Relaxed structures from a DFT study of Al(N(CH3)2) adsorbed on Al/Co-terminated CoAl(110) precovered with 14.3 Al per nm²

They can include metastable forms and reference structures, such as a clean host or a free molecule. Learned potentials proposed many of the starting structures, and made any amorphous part.

A slab (Al46C2Co32H6N), relaxed in rev-vdW-DF2 with the first 32 atoms held:
87
Lattice="9.8332 0 0 -3.2777 9.2708 0 0 0 25" pbc="T T F"
Al 0 0 6
Co 2.458 0 6
Al 4.917 0 6
Co 7.375 0 6
Co -0.819 2.318 6
Al 1.639 2.318 6
Co 4.097 2.318 6
Al 6.555 2.318 6
Al -1.639 4.635 6
Co 0.819 4.635 6
Al 3.278 4.635 6
Co 5.736 4.635 6
Co -2.458 6.953 6
Al 0 6.953 6
Co 2.458 6.953 6
Al 4.917 6.953 6
Co 0.819 1.159 8.007
Al 3.278 1.159 8.007
Co 5.736 1.159 8.007
Al 8.194 1.159 8.007
Al 0 3.477 8.007
Co 2.458 3.477 8.007
Al 4.917 3.477 8.007
Co 7.375 3.477 8.007
Co -0.819 5.794 8.007
Al 1.639 5.794 8.007
Co 4.097 5.794 8.007
Al 6.555 5.794 8.007
Al -1.639 8.112 8.007
Co 0.819 8.112 8.007
Al 3.278 8.112 8.007
Co 5.736 8.112 8.007
Al 4.921 0 10.041
Al 1.635 2.308 9.995
Co 4.098 2.314 10.002
Al 6.549 2.312 10.025
Co 9.008 2.314 9.986
Co 0.821 4.642 9.989
Al 3.286 4.648 10.016
Co 5.736 4.641 10.014
Al 8.188 4.634 10.008
Al 0.005 6.961 10.019
Co 2.461 6.956 10.024
Al 4.918 6.952 10.035
Co 7.373 6.954 10.008
Al -3.276 9.264 10.011
Co -0.815 9.265 10.01
Co 4.095 9.268 10.014
Co 0.833 1.136 12.032
Al 3.287 1.149 12.014
Al 8.217 1.17 11.984
Al -0.011 3.472 11.967
Co 2.454 3.46 11.965
Al 4.918 3.47 12.002
Co 7.354 3.482 12.045
Co -0.824 5.797 12.016
Al 1.626 5.783 12.027
Al 6.568 5.814 12.037
Al -1.65 8.1 12.035
Al 3.3 8.103 12.021
Co 5.747 1.163 12.14
Co 4.113 5.788 12.128
Co 0.813 8.109 12.1
Co 5.744 8.132 12.078
Al 1.544 2.415 13.949
Al 3.144 4.544 13.991
Al -1.547 4.605 13.981
Al 9.736 0.105 14.098
Al 6.86 2.165 14.113
Al -0.081 6.87 14.059
Al 5.021 7.069 14.122
Al 1.874 9.133 14.099
Al 4.232 2.223 14.609
Al 5.731 4.586 14.64
Al 2.506 0.029 14.69
Al 2.536 6.841 15.059
Al -0.68 2.42 15.423
Al 0.762 4.631 15.368
N 0.08 3.567 16.934
H 1.847 2.411 17.146
H -1.671 4.744 17.156
C 1.101 2.915 17.78
C -0.917 4.248 17.786
H 0.64 2.163 18.444
H 8.405 3.524 18.445
H 1.62 3.659 18.41
H -0.432 5.011 18.421

A slab (Al46C2Co32H6N), relaxed in rev-vdW-DF2 with the first 32 atoms held:
87
Lattice="9.8332 0 0 -3.2777 9.2708 0 0 0 25" pbc="T T F"
Al 0 0 6
Co 2.458 0 6
Al 4.917 0 6
Co 7.375 0 6
Co -0.819 2.318 6
Al 1.639 2.318 6
Co 4.097 2.318 6
Al 6.555 2.318 6
Al -1.639 4.635 6
Co 0.819 4.635 6
Al 3.278 4.635 6
Co 5.736 4.635 6
Co -2.458 6.953 6
Al 0 6.953 6
Co 2.458 6.953 6
Al 4.917 6.953 6
Co 0.819 1.159 8.007
Al 3.278 1.159 8.007
Co 5.736 1.159 8.007
Al 8.194 1.159 8.007
Al 0 3.477 8.007
Co 2.458 3.477 8.007
Al 4.917 3.477 8.007
Co 7.375 3.477 8.007
Co -0.819 5.794 8.007
Al 1.639 5.794 8.007
Co 4.097 5.794 8.007
Al 6.555 5.794 8.007
Al -1.639 8.112 8.007
Co 0.819 8.112 8.007
Al 3.278 8.112 8.007
Co 5.736 8.112 8.007
Al 0.01 0.009 10.03
Co 2.458 0 10.034
Co 7.371 0.003 10.005
Co -0.808 2.31 10.013
Al 1.637 2.309 10.042
Co 4.1 2.321 10.016
Al 6.557 2.313 10.003
Al -1.635 4.63 9.992
Co 0.823 4.633 10.005
Al 3.272 4.635 10.003
Co 5.735 4.633 9.982
Co -2.459 6.952 9.994
Al 0.006 6.965 10.03
Co 2.447 6.961 10.013
Al 4.911 6.955 9.992
Al 1.631 9.267 10.042
Al 8.206 1.149 12.033
Al 3.309 1.204 12.014
Al 0.013 3.467 12.028
Al 4.941 3.51 12.02
Co 7.387 3.467 11.981
Co -0.818 5.763 11.998
Al 1.626 5.802 12.034
Co 4.084 5.803 11.981
Al 6.546 5.78 11.997
Al -1.685 8.047 12.017
Al 3.264 8.121 12.028
Co 5.706 8.103 11.998
Co 5.757 1.186 12.058
Co 2.477 3.505 12.059
Co 0.864 1.116 12.191
Co 0.765 8.139 12.191
Al 6.617 2.368 14.019
Al 8.16 4.62 13.955
Al 3.306 4.71 14.019
Al 4.914 6.915 13.955
Al 5.167 0.051 14.102
Al 1.603 2.571 14.102
Al -0.041 6.704 14.091
Al 6.334 9.15 14.091
Al -0.822 9.268 14.367
Al -0.783 2.262 14.98
Al 4.088 2.305 15.009
Al 2.393 6.969 14.979
Al 5.795 4.718 15.265
Al 7.325 6.883 15.281
N 6.559 5.8 16.834
H -1.533 4.608 17.062
H 4.854 7.043 17.062
C 7.547 5.108 17.688
C 5.578 6.499 17.688
H 7.055 4.35 18.323
H -1.77 5.827 18.349
H 5.027 5.783 18.323
H 6.083 7.226 18.348
